First-principles data

crystal & case & functional & remark & E_peak (O K-edge XAS, peak 5 of 5) [eV] \\
\hline
amorphous Ga2O3 & O atom (neighbours Ga at 1.75 Å (which has 3 O), Ga at 1.81 Å (4 O); 2.66 Å from the defect) at an O vacancy (charge +2; the missing O was bonded to 3 Ga; nearest metals Ga at 2.4 Å, Ga at 2.5 Å, Ga at 2.7 Å, Ga at 3.1 Å and Ga at 3.7 Å), 1 eV broadening, energy scale calibrated to ZnO's measured peak & r2SCAN with half a core hole & such values missed their lab check; a learned potential made the glass; includes a lasting rearrangement of the glass & 546.7 \\